Calculated properties

tetragonal ZrO$_{2}$:Lu,Ta (P42/nmc, 12.5% Lu and 12.5% Ta relative to all cations), cell and ions relaxed to zero stress, single Zr$_{24}$Lu$_{4}$Ta$_{4}$O$_{64}$ SQS cell by DFT-PBEsol (remark: not checked against measurements) => mean optical permittivity 5.50
tetragonal (P42/nmc) HfO2 with Sr on 3.12% of the cation sites and compensating vacancies on 1.56% of the O sites, clamped to the polar phase's (001) plane at -3% biaxial strain, in its own lowest orientation, one quasi-random Hf31SrO63 cell by DFT (LDA) (remark: not checked against measurements; the tetragonal cell is distorted, and is tetragonal only on average) => mean optical permittivity 5.13
monoclinic (P21/c) Hf0.5Zr0.5O2 with W on 6.25% of the cation sites and compensating vacancies on 3.12% of the cation sites, stress-free, one quasi-random Zr15Hf14W2O64 cell by r2SCAN+rVV10 (remark: not checked against measurements) => mean optical permittivity 4.84
t-Hf$_{0.5}$Zr$_{0.5}$O$_{2}$:Sr (P42/nmc) with 3.12% Sr on the cation sublattice and 1.56% charge-compensating V_O on the O sublattice, polar-phase (111) in-plane lattice, ε$_{∥}$ = 0%, this phase in its lowest-energy epitaxial orientation, single quasirandom Zr$_{16}$Hf$_{15}$SrO$_{63}$ supercell by DFT-PBEsol (remark: not checked against measurements) => mean optical permittivity 5.31
t-Hf$_{0.5}$Zr$_{0.5}$O$_{2}$:Be (P42/nmc) with 3.12% Be on the cation sublattice and 1.56% charge-compensating V_O on the O sublattice, polar-phase (001) in-plane lattice, ε$_{∥}$ = 0%, this phase in its lowest-energy epitaxial orientation, single quasirandom Zr$_{16}$Hf$_{15}$BeO$_{63}$ supercell by DFT (LDA) (remark: not checked against measurements; the tetragonal cell is distorted, and is tetragonal only on average) => mean optical permittivity 5.25
carbon-doped tetragonal-phase Hf$_{0.5}$Zr$_{0.5}$O$_{2}$ (P42/nmc), doping level 3.12% of cation sites, cell and ions relaxed to zero stress, single Zr$_{16}$Hf$_{15}$CO$_{64}$ SQS cell by DFT (LDA) (remark: not checked against measurements) => mean optical permittivity 5.31
titanium-doped tetragonal-phase HfO$_{2}$ (P42/nmc), doping level 12.5% of cation sites, polar-phase (001) in-plane lattice, ε$_{∥}$ = +2%, this phase in its lowest-energy epitaxial orientation, single quasirandom Hf$_{28}$Ti$_{4}$O$_{64}$ supercell by DFT-r2SCAN (remark: not checked against measurements; the tetragonal cell is distorted, and is tetragonal only on average) => mean optical permittivity 4.78
monoclinic (P21/c) Hf0.5Zr0.5O2 with Ti on 6.25% of the cation sites, stress-free, one quasi-random Hf15Zr15Ti2O64 cell by DFT (LDA) (remark: not checked against measurements) => mean optical permittivity 5.28
polar orthorhombic (Pca21) HfO2 with Zr on 25% of the cation sites, stress-free, one quasi-random Hf24Zr8O64 cell by r2SCAN+rVV10 (remark: not checked against measurements) => mean optical permittivity 4.82
Ba-doped m-Hf$_{0.5}$Zr$_{0.5}$O$_{2}$ (P21/c), 9.38 cat% Ba, with 4.69% compensating O vacancies, cell and ions relaxed to zero stress, single Zr$_{15}$Hf$_{14}$Ba$_{3}$O$_{61}$ SQS cell by DFT (LDA) (remark: not checked against measurements) => mean optical permittivity 5.06
Pr-doped m-ZrO$_{2}$ (P21/c), 6.25 cat% Pr, with 1.56% compensating O vacancies, cell and ions relaxed to zero stress, single Zr$_{30}$Pr$_{2}$O$_{63}$ SQS cell by DFT-PBEsol (remark: not checked against measurements) => mean optical permittivity 5.26
Lu,Ta-codoped polar orthorhombic HfO$_{2}$ (Pca2₁) with 12.5% Lu and 12.5% Ta on the cation sites, cell and ions relaxed to zero stress, single Hf$_{24}$Lu$_{4}$Ta$_{4}$O$_{64}$ SQS cell by DFT-HSE06 (remark: not checked against measurements) => mean optical permittivity 4.46
tetragonal HfO$_{2}$:Y,Ta (P42/nmc, 3.12% Y and 3.12% Ta relative to all cations), cell and ions relaxed to zero stress, single Hf$_{30}$YTaO$_{64}$ SQS cell by DFT-PBEsol (remark: not checked against measurements; the cell is held, and may deform if free) => mean optical permittivity 5.18
tetragonal (P42/nmc) ZrO2 with N on 1.56% of the anion sites and F on 1.56% of the anion sites, fully relaxed Zr$_{32}$O$_{62}$NF supercell by r2SCAN+rVV10 (remark: not checked against measurements) => mean optical permittivity 5.12
tetragonal (P42/nmc) HfO2 with Ba on 3.12% of the cation sites and Nb on 6.25% of the cation sites, stress-free, one quasi-random Hf29Nb2BaO64 cell by DFT-PBEsol (remark: not checked against measurements; the tetragonal cell is distorted, and is tetragonal only on average) => mean optical permittivity 5.29
cerium-doped tetragonal-phase Hf$_{0.5}$Zr$_{0.5}$O$_{2}$ (P42/nmc), doping level 18.8% of cation sites, cell and ions relaxed to zero stress, single Hf$_{13}$Zr$_{13}$Ce$_{6}$O$_{64}$ SQS cell by DFT (LDA) (remark: not checked against measurements; the tetragonal cell is distorted, and is tetragonal only on average) => mean optical permittivity 5.89
t-phase (P42/nmc) ZrO$_{2}$ with Y and Sc dopants on 3.12% and 3.12% of the cation sites and compensating vacancies on 1.56% of the O sublattice, cell and ions relaxed to zero stress, single Zr$_{30}$YScO$_{63}$ SQS cell by DFT (LDA) (remark: not checked against measurements) => mean optical permittivity 5.53
t-HfO$_{2}$:Mg (P42/nmc) with 9.38% Mg on the cation sublattice and 4.69% charge-compensating V_O on the O sublattice, cell and ions relaxed to zero stress, single Hf$_{29}$Mg$_{3}$O$_{61}$ SQS cell by DFT (LDA) (remark: not checked against measurements; the tetragonal cell is distorted, and is tetragonal only on average; nearer to cubic than to tetragonal) => mean optical permittivity 4.97
t-ZrO$_{2}$:Sc (P42/nmc) with 6.25% Sc on the cation sublattice and 1.56% charge-compensating V_O on the O sublattice, polar-phase (111) in-plane lattice, ε$_{∥}$ = -2%, this phase in its lowest-energy epitaxial orientation, single quasirandom Zr$_{30}$Sc$_{2}$O$_{63}$ supercell by DFT (LDA) (remark: not checked against measurements) => mean optical permittivity 5.55
polar orthorhombic (Pca21) HfO$_{2}$ with Y on 12.5% of the cation sites and compensating vacancies on 3.12% of the O sites, cell and ions relaxed to zero stress, single Hf$_{28}$Y$_{4}$O$_{62}$ SQS cell by r2SCAN+rVV10 (remark: not checked against measurements) => mean optical permittivity 4.58
P21/c monoclinic phase of HfO$_{2}$ with Al dopants on 12.5% of cation sites and Ta co-dopants on 12.5%, cell and ions relaxed to zero stress, single Hf$_{24}$Al$_{4}$Ta$_{4}$O$_{64}$ SQS cell by DFT-PBEsol (remark: not checked against measurements) => mean optical permittivity 4.96
monoclinic (P21/c) Hf0.75Zr0.25O2, stress-free, one quasi-random Hf24Zr8O64 cell by r2SCAN+rVV10 (remark: not checked against measurements) => mean optical permittivity 4.66
t-phase (P42/nmc) Hf$_{0.5}$Zr$_{0.5}$O$_{2}$ with Gd and Ga dopants on 6.25% and 6.25% of the cation sites and compensating vacancies on 3.12% of the O sublattice, cell and ions relaxed to zero stress, single Hf$_{14}$Zr$_{14}$Gd$_{2}$Ga$_{2}$O$_{62}$ SQS cell by DFT-r2SCAN (remark: not checked against measurements) => mean optical permittivity 4.79
t-HfO$_{2}$:Y (P42/nmc) with 6.25% Y on the cation sublattice and 1.56% charge-compensating V_O on the O sublattice, polar-phase (111) in-plane lattice, ε$_{∥}$ = -1%, this phase in its lowest-energy epitaxial orientation, single quasirandom Hf$_{30}$Y$_{2}$O$_{63}$ supercell by DFT-r2SCAN (remark: not checked against measurements; the tetragonal cell is distorted, and is tetragonal only on average) => mean optical permittivity 4.66
polar orthorhombic (Pca21) HfO$_{2}$ with Er on 12.5% of the cation sites and compensating vacancies on 3.12% of the O sites, cell and ions relaxed to zero stress, single Hf$_{28}$Er$_{4}$O$_{62}$ SQS cell by DFT-r2SCAN (remark: not checked against measurements) => mean optical permittivity 4.57
tetragonal P42/nmc Hf$_{0.5}$Zr$_{0.5}$O$_{2}$ co-doped with Y on 3.12% of cation sites and H on 1.56% of anion sites, cell and ions relaxed to zero stress, single Zr$_{16}$Hf$_{15}$YO$_{63}$H SQS cell by DFT-PBEsol (remark: not checked against measurements) => mean optical permittivity 5.38
polar orthorhombic (Pca21) HfO2 with Al on 3.12% of the cation sites and F on 1.56% of the anion sites, stress-free, one quasi-random Hf31AlO63F cell by DFT (LDA) (remark: not checked against measurements) => mean optical permittivity 5.07
tetragonal (P42/nmc) HfO2 with Si on 12.5% of the cation sites, stress-free, one quasi-random Hf28Si4O64 cell by DFT (LDA) (remark: not checked against measurements; the tetragonal cell is distorted, and is tetragonal only on average; the cell is held, and may deform if free) => mean optical permittivity 4.95
monoclinic ZrO$_{2}$ (space group P21/c) in which strontium substitutes for 6.25% of the cations, filling one by one consecutive cation layers normal to b of the polar phase, and 3.12% of the oxygen sites are left empty to compensate, fully relaxed Zr$_{30}$Sr$_{2}$O$_{62}$ supercell by DFT (LDA) (remark: not checked against measurements) => mean optical permittivity 5.18
P21/c monoclinic phase of HfO$_{2}$ with Sc dopants on 6.25% of cation sites and W co-dopants on 3.12%, cell and ions relaxed to zero stress, single Hf$_{29}$Sc$_{2}$WO$_{64}$ SQS cell by r2SCAN+rVV10 (remark: not checked against measurements) => mean optical permittivity 4.66
tetragonal (P42/nmc) HfO2, stress-free by r2SCAN+rVV10 (remark: not checked against measurements) => mean optical permittivity 4.77
P21/c monoclinic phase of Hf$_{0.5}$Zr$_{0.5}$O$_{2}$ with La dopants on 12.5% of cation sites and Nb co-dopants on 12.5%, cell and ions relaxed to zero stress, single Hf$_{12}$Zr$_{12}$La$_{4}$Nb$_{4}$O$_{64}$ SQS cell by DFT (LDA) (remark: not checked against measurements) => mean optical permittivity 5.40